DFT results

## HF attack on the germanium model cluster GeH2(GeH3)-GeH3 with Ge–Ge bond rupture in aqueous solution, extra explicit H2O: 4, etchant: 1 mol/L, pathway: direct, no adduct
LC-ωPBE-D3(BJ)/SMD//B3LYP-D4 results
remark: this method missed its lab check; a structure keeps a stray imaginary mode
ΔG‡ relative to separated reactants (Ge-F forming, Ge-Ge breaking, 4 H transfers, 25 °C): 163.0 kJ mol⁻¹

## aluminum nitride, substitutional Li on the Al site, +1 charge state, S = 3/2, near-C3v symmetry
r2SCAN on HSE06 geometries results
total aluminum spin population: 0.00 electrons
total lithium spin population: 0.12 electrons
total nitrogen spin population: 2.89 electrons